With PBE+D3(BJ), we obtain for a nanosheet of Sn1 Te2 Zn1 (two layers, parallel, Te over Zn) (remark: doubtful) a valence band maximum below the vacuum level of 5.61 eV. With PBEsol, we obtain for ScInAlN3 [P3m1] an a-axis lattice constant of 3.122 Å, a c of 7.612 Å, a volumetric mass density of 5.913 g/cc, an average nearest-neighbor distance of 2.171 Å and a mean bond length at the Sc site for 6-fold coordination of 2.211 Å.